First-principles data

At the r²SCAN+D4 level, Mg2BeHgZn2Te6 [C2] shows a mean electronic relative permittivity of 7.237 and a long-wavelength refractive index (mean over directions) of 2.690.

At the r2SCAN level, ferroelectric orthorhombic HfO2 shows a mean electronic relative permittivity of 4.700 and a long-wavelength refractive index (mean over directions) of 2.168. In experiments on HfO2 (phase not stated), the electronic permittivity is 4 (refractive index squared) and the refractive index is 1.95 (infrared).

According to PBEsol, Cs2SrCaAs2 [P-4m2] (remark: doubtful) has a mean electronic relative permittivity of 6.337 and a long-wavelength refractive index (mean over directions) of 2.517.

According to PBEsol, TlHBr [Immm] has a mean electronic relative permittivity of 3.920 and a long-wavelength refractive index (mean over directions) of 1.980.

At the N12 level, Ca4PAsI2 [P2/m] shows a mean electronic relative permittivity of 6.394 and a long-wavelength refractive index (mean over directions) of 2.529.

According to PBEsol+U, AlNbO4 [P2/c] has a mean electronic relative permittivity of 5.140 and a long-wavelength refractive index (mean over directions) of 2.267.

At the PBEsol level, Mg2Zn2STe2Se [Pm] (remark: doubtful) shows a mean electronic relative permittivity of 6.560 and a long-wavelength refractive index (mean over directions) of 2.561.

According to HLE16, KAgCl2 [C2/m] has a mean electronic relative permittivity of 1.914 and a long-wavelength refractive index (mean over directions) of 1.383.

According to r²SCAN+D3(BJ), Rb2I2BrCl [Cm] (1 + 1 superlattice) has a mean electronic relative permittivity of 3.149 and a long-wavelength refractive index (mean over directions) of 1.774.

At the r²SCAN+D3(BJ) level, LiAgGa2Te4 [I-42m] (remark: doubtful) shows a mean electronic relative permittivity of 8.333 and a long-wavelength refractive index (mean over directions) of 2.887.

According to SG4, InGaSSe [P63mc] (remark: doubtful) has a mean electronic relative permittivity of 7.120 and a long-wavelength refractive index (mean over directions) of 2.668.

According to r2SCAN, ZnCd4S2Se3 [Imm2] (remark: doubtful) has a mean electronic relative permittivity of 6.135 and a long-wavelength refractive index (mean over directions) of 2.477.

According to r²SCAN+D3(BJ), Mg2Hg2SSe3 [P3m1] (remark: doubtful) has a mean electronic relative permittivity of 6.660 and a long-wavelength refractive index (mean over directions) of 2.581.

At the PBEsol level, Ir2BiSbP2 [P21] (remark: doubtful) shows a mean electronic relative permittivity of 24.05 and a long-wavelength refractive index (mean over directions) of 4.904.

At the PBEsol level, CdSnGeZnS4 [Pm] (remark: doubtful) shows a mean electronic relative permittivity of 10.52 and a long-wavelength refractive index (mean over directions) of 3.243.

At the PBEsol level, Ag2VPO6 [C2/m] (at 8 GPa) shows a mean electronic relative permittivity of 5.747 and a long-wavelength refractive index (mean over directions) of 2.397.